With DFT-HSE06, we obtain for Co2NiGe2 [R3m] (-1.6% uniaxial strain along [11-20]) a density of states within about 0.2 eV of the Fermi level of 0.336 states/eV per atom, an energy relative to the unstrained cell of 1.751 meV/atom and a uniaxial stress, positive in tension of -2.863 GPa.
With r²SCAN+D4, we obtain for monoclinic Si₃C₂ [Cm] (+1.6% (001) biaxial strain, out-of-plane dimension fixed) a density of states within about 0.2 eV of the Fermi level of 0.143 states/eV per atom.
Calculations on cubic AuPdSb [F4̄3m] with DFT-r2SCAN yield a density of states within about 0.2 eV of the Fermi level of 0.454 states/eV per atom and a mean Fermi velocity of 8.404 10⁵ m/s.
With DFT (LDA), we obtain for trigonal Ta₃Ti₂CN₄ [P3m1] a density of states within about 0.2 eV of the Fermi level of 0.621 states/eV per atom and a largest spin moment on one atom of 0.000 μB.
Calculations on tetragonal Pd₃CuSn₂ [P4/mmm] with HSE12s yield a density of states within about 0.2 eV of the Fermi level of 0.352 states/eV per atom.
Calculations on L12 TiCo₃ [Pm3̄m] ((001)-plane biaxial strain: +0.75%) with DFT-r2SCAN (remark: doubtful) yield a density of states within about 0.2 eV of the Fermi level of 0.805 states/eV per atom, a mean Fermi velocity of 2.845 10⁵ m/s, a spin polarisation near the Fermi level of -92.51 %, a largest spin moment on one atom of 1.377 μB, an energy relative to the unstrained cell of 0.316 meV/atom and a mean in-plane stress, positive in tension of 0.593 GPa.
Calculations on rhombohedral Ni₃In₂Se₂ [R3̄m] (external pressure of 8 GPa) with DFT-PBEsol yield a density of states within about 0.2 eV of the Fermi level of 0.482 states/eV per atom.
Calculations on tetragonal tricopper silicide [I4/mmm] with DFT-HSE06 yield a density of states within about 0.2 eV of the Fermi level of 0.193 states/eV per atom and a mean Fermi velocity of 10.73 10⁵ m/s.
Calculations on tetragonal SrMg₂Zn₂ [I4/mmm] with WC yield a density of states within about 0.2 eV of the Fermi level of 0.609 states/eV per atom.
With TPSS, we obtain for orthorhombic Si₄GeSn₃ [Cmm2] ((001)-plane biaxial strain: +1.5%) a density of states within about 0.2 eV of the Fermi level of 0.025 states/eV per atom.
Calculations on rhombohedral Sn₂InN [R3m] with DFT-PBEsol yield a density of states within about 0.2 eV of the Fermi level of 0.381 states/eV per atom and a mean Fermi velocity of 8.325 10⁵ m/s.
Calculations on trigonal Ta₂WV₂C₅ [P3m1] with WC yield a density of states within about 0.2 eV of the Fermi level of 0.800 states/eV per atom.
With MS-B86bl, we obtain for orthorhombic SnSi₂ [Imma] ((001)-plane biaxial strain: -1.5%) a density of states within about 0.2 eV of the Fermi level of 0.121 states/eV per atom.
With DFT-r2SCAN, we obtain for Ti4InSnC2 [P-6m2] a density of states within about 0.2 eV of the Fermi level of 0.358 states/eV per atom.
Calculations on hexagonal SrPd₃Au₂ [P6/mmm] with DFT-HSE06 yield a density of states within about 0.2 eV of the Fermi level of 0.283 states/eV per atom.
With MS-B86bl, we obtain for tetragonal GeP [I4mm] a density of states within about 0.2 eV of the Fermi level of 0.202 states/eV per atom and a mean Fermi velocity of 15.08 10⁵ m/s.
With DFT-r2SCAN, we obtain for Zn2Ni3Si [R-3m] a density of states within about 0.2 eV of the Fermi level of 0.334 states/eV per atom.
Calculations on orthorhombic Sc₂Ni₂Ge [Immm] with optB88-vdW yield a density of states within about 0.2 eV of the Fermi level of 0.805 states/eV per atom.
With DFT (LDA), we obtain for orthorhombic Cu₂CdPbS₂Te₂ [Fmm2] (external pressure of 2 GPa) a density of states within about 0.2 eV of the Fermi level of 0.240 states/eV per atom.
Calculations on Pd2Cu3 [C2/m] with DFT-HSE06 yield a density of states within about 0.2 eV of the Fermi level of 0.223 states/eV per atom.
Calculations on hexagonal IrRh [P6̄m2] with DFT-HSE06 yield a density of states within about 0.2 eV of the Fermi level of 1.003 states/eV per atom and a mean Fermi velocity of 6.320 10⁵ m/s.
Calculations on quaternary Heusler MnCoNiSn [F-43m] with MS-PBEl yield a density of states within about 0.2 eV of the Fermi level of 0.295 states/eV per atom, a mean Fermi velocity of 6.296 10⁵ m/s, a spin polarisation near the Fermi level of 13.78 % and a largest spin moment on one atom of 3.777 μB.
With DFT (LDA), we obtain for tetragonal MgAuZn₂Se₄ [I4̄2m] ((001)-plane biaxial strain: +1.2%) a density of states within about 0.2 eV of the Fermi level of 0.633 states/eV per atom.
Calculations on trigonal Sc₃Sb₂Se [P3̄m1] with WC+SOC yield a density of states within about 0.2 eV of the Fermi level of 0.386 states/eV per atom.
Calculations on tetragonal TiAu₄ [I4/m] (uniaxial strain ε = +1.5% along [100]) with DFT-PBEsol yield a density of states within about 0.2 eV of the Fermi level of 0.643 states/eV per atom, an energy relative to the unstrained cell of 1.039 meV/atom and a uniaxial stress, positive in tension of 1.454 GPa.
With DFT-PBEsol, we obtain for tetragonal TiIn₃ [I4/mmm] a density of states within about 0.2 eV of the Fermi level of 0.512 states/eV per atom, a mean Fermi velocity of 4.382 10⁵ m/s, a shear modulus (Hill average) of 47.51 GPa, a Young's modulus (Hill average) of 120.0 GPa, an elastic constant C11 of 136.5 GPa and an elastic constant C12 of 77.51 GPa.
With DFT-HSE06, we obtain for tetragonal Ti₂W [I4/mmm] a density of states within about 0.2 eV of the Fermi level of 1.119 states/eV per atom and a mean Fermi velocity of 3.347 10⁵ m/s.
Calculations on WPtCd [P4/nmm] with DFT-PBEsol yield a density of states within about 0.2 eV of the Fermi level of 0.437 states/eV per atom.
Calculations on orthorhombic TaTi₂W₃ [Amm2] with DFT-r2SCAN yield a density of states within about 0.2 eV of the Fermi level of 1.207 states/eV per atom and a resistivity times mean free path, ρλ (mean over directions) of 6.761 10⁻¹⁶ Ω m².
With WC, we obtain for Pd3Cu2Ge [Cmmm] a density of states within about 0.2 eV of the Fermi level of 0.273 states/eV per atom.
With DFT-PBEsol, we obtain for rhombohedral CdLa₂VO₆ [R3̄] a density of states within about 0.2 eV of the Fermi level of 0.509 states/eV per atom, a spin polarisation near the Fermi level of 100 %, a shear modulus (Hill average) of 28.55 GPa, a Young's modulus (Hill average) of 80.24 GPa, an elastic constant C11 of 234.1 GPa and an elastic constant C12 of 133.1 GPa.
Calculations on MoRu4Co [R3] (-0.8% biaxial strain in the (0001) plane) with vdW-DF2 yield a density of states within about 0.2 eV of the Fermi level of 1.232 states/eV per atom.